Computed values

compound	space group	theory	result
K2Mo2O7	P-1	DFT-r2SCAN	electron DOS mass mde 9.6 m₀; conduction band effective density of states Nc at 300 K 7.4e+20 cm^-3; ΔE to next CB 0.04 eV; mh 14 m₀; hole DOS effective mass 13 m₀; effective density of states at the valence band edge at 300 K 1.2e+21 cm^-3
Tl2CdSnBr6	R3	r2SCAN+rVV10	electron DOS mass mde 0.82 m₀; conduction band effective density of states Nc at 300 K 1.9e+19 cm^-3; ΔE to next CB 1.53 eV; mh 0.92 m₀; hole DOS effective mass 2.7 m₀; effective density of states at the valence band edge at 300 K 1.1e+20 cm^-3
KLi6WO6	R-3m	r2SCAN+U	electron DOS mass mde 14 m₀; conduction band effective density of states Nc at 300 K 1.3e+21 cm^-3; energy offset of the next same-spin conduction band 0.00 eV; separation between Ec↑ and Ec↓ 0.43 eV; mh 15 m₀; hole DOS effective mass 16 m₀
Sr6Sb3As	P2_1/c	r2SCAN+rVV10	electron DOS mass mde 0.22 m₀; conduction band effective density of states Nc at 300 K 2.5e+18 cm^-3; ΔE to next CB 0.18 eV; mh 1.9 m₀; hole DOS effective mass 2.0 m₀; effective density of states at the valence band edge at 300 K 7.1e+19 cm^-3